DFT results

MS-PBEl predicts that a (110)-oriented Sr₃Rh₄Zn₂ surface (C2/m, No. 12) (slab thickness = 8.0 Å) has a WF of 2.8 eV.
hybrid DFT (HSE06) gives the (100) surface of Ta3Al2 (P4/mbm) (13.8 Å film) a WF of 4.3 eV.
hybrid DFT (HSE06) predicts that the (001) surface of ScAu4 (I4/m) (6.0 Å film) has a WF of 4.2 eV.
DFT (r2SCAN) gives a (101̄0)-oriented Ti₆In₂O surface (P3̄m1, No. 164) (slab thickness = 15.2 Å) a WF of 4.2 eV.